formula & space group & case & theory & remark & energy per atom relative to the bulk crystal at 0 K [eV per atom] & surface excess energy based on nominal area at 0 K [J/m2] \\
\hline
tetragonal TaP & I4$_{1}$md & free-standing [110] nanowire (d = 1.57 nm), 58 atoms/cell, cell formula Ta$_{29}$P$_{29}$ & RPBE on rescaled r2SCAN geometries & not checked against measurements; partly reconstructed from the ideal cut & 0.552 & 2.17 \\